Simulation summary

LiMgNaS2 in I-4m2 | PBEsol | density: 1.959 g/cm³ | mean distance to the nearest neighbour: 2.608 Å | lattice constant a: 3.977 Å | lattice constant c: 12.69 Å | mean distance from the Na site to its 20 nearest neighbours: 3.623 Å
AlAs5Ga2Sc2 in I-4m2 | r2SCAN | density: 4.186 g/cm³ | mean distance to the nearest neighbour: 2.506 Å | lattice constant a: 4.087 Å | lattice constant c: 29.97 Å | mean distance from the Sc site to its 4 nearest neighbours: 2.624 Å
InLaNa2Te4 in P2/m | r2SCAN | density: 5.118 g/cm³ | mean distance to the nearest neighbour: 3.131 Å | lattice constant a: 7.806 Å | lattice constant b: 4.451 Å | lattice constant c: 7.997 Å | β of the conventional cell: 109.0 °
AlAuCaZn in Cmc21 | r2SCAN | density: 6.932 g/cm³ | mean distance to the nearest neighbour: 2.721 Å | lattice constant a: 4.413 Å | lattice constant b: 10.12 Å | lattice constant c: 7.071 Å | mean distance from the Zn site to its 12 nearest neighbours: 3.046 Å
AsBiSe2Zr2 in Cm | r2SCAN | density: 7.610 g/cm³ | mean distance to the nearest neighbour: 2.722 Å | mean distance from As to its 6 nearest neighbours: 2.827 Å | mean distance from Bi to its 6 nearest neighbours: 2.984 Å
NiSiZr in C2/m | r2SCAN | density: 6.598 g/cm³ | mean distance to the nearest neighbour: 2.438 Å | lattice constant a: 9.607 Å | lattice constant b: 3.781 Å | lattice constant c: 6.429 Å | β of the conventional cell: 129.9 °
KLi6AsO6 in R-3m | r2SCAN | density: 3.247 g/cm³ | mean distance to the nearest neighbour: 1.962 Å | lattice constant a: 8.030 Å | lattice constant c: 6.913 Å | mean distance from the As site to its 6 nearest neighbours: 1.884 Å
In2Sn2Te5 in Cm | r2SCAN | density: 6.249 g/cm³ | mean distance to the nearest neighbour: 2.955 Å | lattice constant a: 13.68 Å | lattice constant b: 6.262 Å | lattice constant c: 9.628 Å | β of the conventional cell: 134.6 °
Au in I4/mmm | PBEsol | density: 19.06 g/cm³ | mean distance to the nearest neighbour: 2.834 Å | lattice constant a: 3.453 Å | lattice constant c: 2.878 Å | mean distance from the Au site to its 12 nearest neighbours: 2.945 Å; vs lab value: Au (native gold, Fm-3m): density 19.3 g/cm³
PdPtSc2 in P4/mmm | PBEsol | density: 9.362 g/cm³ | mean distance to the nearest neighbour: 2.822 Å | lattice constant a: 3.313 Å | lattice constant c: 6.325 Å | mean distance from the Sc site to its 12 nearest neighbours: 2.963 Å
Ga2ScSrZn2 in P-3m1 | PBEsol | density: 5.490 g/cm³ | mean distance to the nearest neighbour: 2.715 Å | lattice constant a: 4.346 Å | lattice constant c: 7.447 Å | mean distance from the Sc site to its 12 nearest neighbours: 2.891 Å
ScZn3 in P63/mmc | r2SCAN | density: 6.229 g/cm³ | mean distance to the nearest neighbour: 2.718 Å | lattice constant a: 5.856 Å | lattice constant c: 4.328 Å | mean distance from the Sc site to its 12 nearest neighbours: 2.867 Å